Computed values

LDA on r2SCAN+rVV10 geometries predicts that a free-standing β-Ga₂O₃ (100) slab (C2/m phase) with 6 cation layers (hkl for a, b, c = 12.2, 3.0, 5.8 Å, (2×1) lateral supercell, no adsorbates, 2 Mg_Ga and 1 V_O in each 35 Å² surface cell, dopants mid-film) (remark: not checked against measurements) has a solution energy (taking up rock-salt MgO and giving off β-Ga2O3) of 0.990 eV per Mg and a magnitude of the change in the vacuum-level step ΔE_vac due to doping of 0.14 eV.